Simulation summary

| compound | system | functional | frequency of the lowest Γ-point optical mode (negative values denote imaginary frequencies) [1/cm] |
|---|---|---|---|
| beta-Bi2Pd | - | PET-OMAD-S (machine-learned potential) | 41.35 |
| C15 NbCo2 | +1% biaxial strain in the (001) plane | r2SCAN meta-GGA | -78.64 |